Within r²SCAN+rVV10//rev-vdW-DF2, RhF6/RhSi(011) (MnP-type, Si-terminated, axes b < a < c) (remark: the same calculation in rev-vdW-DF2 missed its lab check) is found to have an adsorption energy, with more negative values meaning stronger binding of -6.87 eV and a ΔEf (vs. Rh(s), HF(g), H2(g)) of 0.44 eV.